Computed values

* calcium magnesium silicide (CaMg15Si8) [R3m, no. 160]: DFT (r2SCAN) heat of formation -0.15 eV/atom
* chromium boride (Cr2B) [I4/mcm, no. 140]: DFT (r2SCAN) heat of formation -0.22 eV/atom